| Formula | Case | Theory | Remark | Result |
|---|---|---|---|---|
| Si at the coincidence-site interface joining Mo(001) to TiN(001) | substituting on the most compressed Mo site, one solute atom per 0.79 nm², matched at 8:9 surface cells, rotated by 45°, TiN strained by -0.7% and -0.7% | DFT-r2SCAN | not checked against measurements; an idealized interface, with no sites tried inside the TiN | segregation energy from a substitutional site in bulk Mo (negative if bound) -0.43 eV |
| bcc Mo Σ3 (111)[11̄0] symmetric tilt grain boundary containing Cl solute | one solute atom per 0.69 nm² | RPBE | the same calculation in r2SCAN missed its lab check | segregation energy from a substitutional site in bulk Mo (negative if bound) (most stable site) -1.62 eV |